P21/c monoclinic phase of ZrO<sub>2</sub> with Eu dopants at 12.5% of cation sites and charge-neutralizing O vacancies at 3.12% of sites, stress-free, one quasi-random Zr28Eu4O62 cell
functional: HSE06 on r²SCAN+rVV10 geometries
remark: not checked against measurements; a more distorted form of the stress-free polar phase is lower; 4f levels left out
highest filled level relative to the polar Pca21 phase's (aligned at the anions): -0.05 eV
lowest empty level relative to the polar Pca21 phase's (aligned at the anions): 0.02 eV

monoclinic (P21/c) ZrO2 with Ca on 3.12% of the cation sites, compensating vacancies on 1.56% of the O sites and uncompensated vacancies on 3.12% of the O sites, stress-free, one quasi-random Zr31CaO61 cell
functional: HSE06 on r²SCAN+rVV10 geometries
remark: not checked against measurements
highest filled level relative to the polar Pca21 phase's (aligned at the anions): 0.86 eV
lowest empty level relative to the polar Pca21 phase's (aligned at the anions): -0.07 eV

Ho-doped tetragonal (P42/nmc) HfO<sub>2</sub> with Ho on 12.5% of cation sites and compensating vacancies on 3.12% of O sites, stress-free, one quasi-random Hf28Ho4O62 cell
functional: HSE06 on r²SCAN+rVV10 geometries
remark: not checked against measurements; the tetragonal cell is distorted, and is tetragonal only on average; 4f levels left out
highest filled level relative to the polar Pca21 phase's (aligned at the anions): 0.01 eV
lowest empty level relative to the polar Pca21 phase's (aligned at the anions): 0.61 eV

P21/c HfO<sub>2</sub> with 6.25% of the cations replaced by Si and 6.25% by Sn, stress-free, one quasi-random Hf28Si2Sn2O64 cell
functional: HSE06 on r²SCAN+rVV10 geometries
remark: not checked against measurements; the polar phase is strongly distorted
highest filled level relative to the polar Pca21 phase's (aligned at the anions): 0.02 eV
lowest empty level relative to the polar Pca21 phase's (aligned at the anions): -0.23 eV

antipolar o-HfO<sub>2</sub> (Pbca) with 6.25% of cation sites occupied by Mg and 12.5% by Nb, stress-free, one quasi-random Hf26Nb4Mg2O64 cell
functional: HSE06 on r²SCAN+rVV10 geometries
remark: not checked against measurements
highest filled level relative to the polar Pca21 phase's (aligned at the anions): 0.11 eV
lowest empty level relative to the polar Pca21 phase's (aligned at the anions): -0.12 eV

monoclinic (P21/c) ZrO2 with Sc on 6.25% of the cation sites and W on 3.12% of the cation sites, stress-free, one quasi-random Zr29Sc2WO64 cell
functional: HSE06 on r²SCAN+rVV10 geometries
remark: not checked against measurements
highest filled level relative to the polar Pca21 phase's (aligned at the anions): 0.00 eV
lowest empty level relative to the polar Pca21 phase's (aligned at the anions): -0.11 eV

antipolar orthorhombic (Pbca) ZrO2 with Y on 9.38% of the cation sites and V on 9.38% of the cation sites, stress-free, one quasi-random Zr26Y3V3O64 cell
functional: HSE06 on r²SCAN+rVV10 geometries
remark: not checked against measurements; the polar phase is strongly distorted
highest filled level relative to the polar Pca21 phase's (aligned at the anions): 0.02 eV
lowest empty level relative to the polar Pca21 phase's (aligned at the anions): -0.42 eV

(Mg, Ta)-codoped t-Hf<sub>0.5</sub>Zr<sub>0.5</sub>O<sub>2</sub> (P42/nmc) with dopants on 6.25% and 12.5% of cation sites, respectively, stress-free, one quasi-random Hf13Zr13Ta4Mg2O64 cell
functional: HSE06 on r²SCAN+rVV10 geometries
remark: not checked against measurements; the tetragonal cell is distorted, and is tetragonal only on average
highest filled level relative to the polar Pca21 phase's (aligned at the anions): -0.18 eV
lowest empty level relative to the polar Pca21 phase's (aligned at the anions): -0.05 eV

(La, W)-codoped t-Hf<sub>0.5</sub>Zr<sub>0.5</sub>O<sub>2</sub> (P42/nmc) with dopants on 12.5% and 6.25% of cation sites, respectively, stress-free, one quasi-random Hf13Zr13La4W2O64 cell
functional: HSE06 on r²SCAN+rVV10 geometries
remark: not checked against measurements; the tetragonal cell is distorted, and is tetragonal only on average
highest filled level relative to the polar Pca21 phase's (aligned at the anions): -0.06 eV
lowest empty level relative to the polar Pca21 phase's (aligned at the anions): 0.41 eV

cation–anion co-doped tetragonal Hf<sub>0.5</sub>Zr<sub>0.5</sub>O<sub>2</sub> (P42/nmc) with Al on 6.25% of cation sites and H on 3.12% of anion sites, stress-free, one quasi-random Hf15Zr15Al2O62H2 cell
functional: HSE06 on r²SCAN+rVV10 geometries
remark: not checked against measurements; the tetragonal cell is distorted, and is tetragonal only on average
highest filled level relative to the polar Pca21 phase's (aligned at the anions): -0.08 eV
lowest empty level relative to the polar Pca21 phase's (aligned at the anions): 0.00 eV